Sr3Ta2TiO9 in P-3m1, neutral Ti-on-Sr antisite (site 2 of 2), 45-atom cell, from the pure elements | LDA (remark: doubtful: it includes the strain energy of another functional's geometry) | formation energy E_f 4.37 eV
monoclinic Pd3SeSTe4 in Cm, No. 8, bismuth atom occupying a tellurium lattice site (Bi_Te) (site 1 of 4), 1 out of 12 | HSE06 | DOS near EF (about ±0.4 eV) 0.335 states/eV per atom
tetragonal ordered ZnSe0.2Te0.8(100) slab in I-4m2, No. 119, thickness t = 6.4 Å | PBEsol | ionization potential 5.21 eV
Ir2CoAl4 in R-3m | BEEF-vdW | volume per atom 14.7 Å^3/atom